First-principles data

1. bismuth tin telluride Bi4SnTe7 (P-3m1), (10-11)-oriented surface: r2SCAN+rVV10 surface formation energy 0.48 J m⁻²
2. pyrochlore Cd2O7Ta2(111) surface: r2SCAN surface formation energy 1.42 J m⁻²
3. Ni5GaAl2 (I4/mmm), (101) surface, no spin: r2SCAN surface formation energy 2.02 J m⁻²
4. CdIn4P4S(10-11) surface (R3m): r2SCAN surface formation energy 0.91 J m⁻²